Simulation summary

Task: estimate the r²SCAN result for BaBi2O4 [Cmcm].
Answer: min. optical phonon freq. at Γ (imag. as negative) -146.5 cm⁻¹